Computed values

## polar orthorhombic (Pca21) HfO2 with Y on 6.25% of the cation sites and compensating vacancies on 1.56% of the O sites, (001) film at +1% biaxial strain, one quasi-random Hf30Y2O63 cell
DFT-LDA results
remark: not checked against measurements
a lattice parameter: 5.246 angstrom
cell parameter b: 5.042 angstrom
cell parameter c: 4.993 angstrom

## Gd-substituted Ga₀.₇₅Sc₀.₂₅N in the zinc blende structure, with a Gd cation site fraction of 4.17%, fully relaxed Ga₃₄Sc₁₂Gd₂N₄₈ supercell, one special quasi-random structure
DFT-LDA results
remark: not checked against measurements
a lattice parameter: 4.576 angstrom

## wurtzite AlN with Zn on 16.7% of the cation sites and Hf on 16.7% of the cation sites, (0001) film at 0% biaxial strain, one quasi-random Al32Zn8Hf8N48 cell
r²SCAN results
remark: not checked against measurements
a lattice parameter: 3.218 angstrom
cell parameter c: 5.067 angstrom

## LiTaO₃ (lithium tantalate) (R3c), LiNbO₃-type
RPBE results
unit-cell parameter a: 5.247 angstrom
cell parameter along the c axis: 14.043 angstrom
expt.: a = 5.152, c = 13.778 Å (stoichiometric composition)

## polar orthorhombic (Pca21) Hf₀.₅Zr₀.₅O₂ with Mg on 3.12% of the cation sites and compensating vacancies on 1.56% of the O sites, (111) film, +2% biaxial strain, one Zr₁₆Hf₁₅MgO₆₃ SQS
r²SCAN results
remark: not checked against measurements
a lattice parameter: 5.311 angstrom
cell parameter b: 5.095 angstrom
cell parameter c: 5.117 angstrom

## Dy-substituted GaN in the zinc blende structure, with a Dy cation site fraction of 16.7%, fully relaxed Ga₄₀Dy₈N₄₈ supercell, one special quasi-random structure
DFT-LDA results
remark: not checked against measurements
a lattice parameter: 4.575 angstrom

## Zn/Hf co-substituted wurtzite Al₀.₇₅Sc₀.₂₅N with cation-site fractions of 4.17% Zn and 4.17% Hf, fully relaxed Al₃₂Sc₁₂Hf₂Zn₂N₄₈ supercell, one special quasi-random structure
GGA-PBEsol results
remark: not checked against measurements
a lattice parameter: 3.254 angstrom
cell parameter c: 5.000 angstrom

## polar orthorhombic (Pca21) ZrO₂ with Dy on 18.8% of the cation sites and compensating vacancies on 4.69% of the O sites, fully relaxed Zr₂₆Dy₆O₆₁ supercell, one special quasi-random structure
HSE results
remark: not checked against measurements; the polar phase is strongly distorted; a more distorted form of the stress-free polar phase is lower
a lattice parameter: 5.251 angstrom
cell parameter b: 5.131 angstrom
cell parameter c: 5.166 angstrom